wurtzite GaN in P63mc, Mn on Ga's site next to Sc on Ga's site, charge -1, spin 5/2, about Cs symmetry, nucleus: Ga with 4 N at 1.91 to 1.97 Å, 3.17 Å from the atom with the most spin by HSE06 (remark: the isotropic part lacks core polarization) -> isotropic hyperfine parameter a(⁶⁹Ga) 7.56 MHz, b(⁶⁹Ga) (axial hf term, A∥ = a + 2b) 0.60 MHz
beta-gallium sesquioxide in C2/m, complex formed by a lithium dopant on a gallium site and a tin dopant on a gallium site, charge +1, spin 1, on the Ga site with 4 O at a mean 1.84 Å and the Ga site with 6 O at a mean 2.00 Å, about Cs symmetry, nucleus: Ga with 4 O at 1.81 to 1.89 Å, 1.89 Å from the atom with the most spin, mean of 2 alike by PBEsol on HSE06 geometries (remark: the isotropic part lacks core polarization) -> isotropic hyperfine parameter a(⁶⁹Ga) -36.1 MHz, b(⁶⁹Ga) (axial hf term, A∥ = a + 2b) 0.70 MHz